Q: What does HSE06+D3 give for triclinic C₄H₈N₂O₂Se in P1̄ (biaxially strained by -1% in the (010) plane)?
A: The longest distance from Se to its first shell of neighbours is 1.931 Å and the strain normal to the (010) plane is 1.351 %.

Task: estimate the SCAN result for rock-salt CdS in Fm-3m.
Answer: computed band gap 0.65 eV
When CdS (phase not stated) is measured, the band gap is 2.4 eV (bulk crystal).

Task: estimate the PBEsol result for tetragonal IrCo₄Al₅ in P4/mmm.
Answer: formation energy -0.68 eV per atom

Task: estimate the r²SCAN+rVV10 result for monoclinic Sb₄SSeTe₄ in Cm.
Answer: mean electron effective mass 0.14 electron masses

Q: What does PBEsol give for rhombohedral V₂Si₅C₇ in R3m?
A: The density of states within about 0.4 eV of the Fermi level is 0.307 states/eV per atom, the spin polarisation near the Fermi level is 6.86 % and the largest spin moment on one atom is 0.289 μB.

Q: What does HSE06 give for hexagonal BaPtO₃ in P6₃/mmc?
A: The volume is 15.3 Å³ per atom.

Task: estimate the revTPSS result for tetragonal Sr₃HfTiO₇ in I4mm (biaxially strained by +1.5% in the (110) plane).
Answer: computed smallest direct gap 2.193 eV

Task: estimate the PET-OMat-S (machine-learned potential) result for Cs2PbHfSe4 in P2/m (remark: without LO-TO splitting).
Answer: highest zone-center phonon frequency 174 cm⁻¹

Q: What does r2SCAN give for rhombohedral HfZr₂Co₉ in R3̄m?
A: The volume is 12.6 Å³ per atom.

Task: estimate the PBEsol result for Sr2SH2 in I4/mmm.
Answer: lowest optical phonon at the zone centre (negative if imaginary) 95.60 cm⁻¹, mean electronic relative permittivity 4.860, onset of strong absorption (10 per μm) 3.416 eV, reflectance at 589 nm 17.55 %, refractive index at 589 nm 2.442 and extinction coefficient at 589 nm 0.000

Task: estimate the r2SCAN result for Sr2Au4AgSn3 in P-4m2.
Answer: lattice constant a 4.731 Å, lattice constant c 10.99 Å, density 9.631 g/cm³, mean distance to the nearest neighbour 2.884 Å, shortest distance from Ag to its first shell of neighbours 2.757 Å and longest distance from Ag to its first shell of neighbours 2.757 Å

Q: What does r2SCAN give for VCrB2 in Amm2 (+0.75% biaxial strain in the (001) plane)?
A: The longest distance from Cr to its first shell of neighbours is 2.286 Å and the strain normal to the (001) plane is -0.339 %.

Q: What does SevenNet-l3i5 (machine-learned potential) give for trigonal CdGeTeO₆ in P312?
A: The bulk modulus is 110 GPa.

Q: What does HSE06 give for tetragonal Pb₄MgS₃Se₂ in I4mm (applied [100]–[001] shear of +3%) (remark: doubtful: the cells may differ in a second way, such as a distortion that only some of them made, so their differences needn't come from the stated change)?
A: The computed smallest direct gap is 1.132 eV, the energy relative to the unstrained cell is -1.069 meV/atom and the shear stress is 0.106 GPa.

Task: estimate the PET-OMat-S (machine-learned potential) result for monoclinic RhCo₂Ni₈ in C2/m (remark: without LO-TO splitting).
Answer: highest zone-center phonon frequency 262 cm⁻¹

Q: What does rev-vdW-DF2 give for monoclinic PtS₂F₂ in C2/m?
A: The density of states within about 0.2 eV of the Fermi level is 0.469 states/eV per atom.

Q: What does N12-SX give for trigonal Ga₂InPAs₂ in P3m1 (biaxially strained by -3% in the (0001) plane)?
A: The computed smallest direct gap is 1.129 eV.

Task: estimate the TASK result for orthorhombic HgGe₂SnS₄ in Cmmm.
Answer: density of states within about 0.2 eV of the Fermi level 0.124 states/eV per atom

Task: estimate the PBEsol result for trigonal PbAs₂O₆ in P3̄1m.
Answer: mean electron effective mass 0.35 electron masses

Q: What does rVV10 give for triclinic C₆H₄F₄Br₂N₂ in P1̄?
A: The formation energy is -0.52 eV per atom.

Task: estimate the rMS-RPBEl result for triclinic Cs₂AlInC₄O₁₂ in P1̄ (remark: doubtful).
Answer: mean electron effective mass 1.20 electron masses

Q: What does PBEsol give for SnTe in Pm-3m (at 8 GPa)?
A: The computed band gap is 0.00 eV.
In experiments on SnTe (rock-salt, Fm-3m) at ambient pressure, the band gap is 0.3 eV (0 K, direct).

Task: estimate the MS1 result for monoclinic AlSCl in P2₁/m.
Answer: computed band gap 4.49 eV

Q: What does r²SCAN+rVV10 give for Ba2LaAcO4Cl2 in Amm2?
A: The computed band gap is 3.69 eV.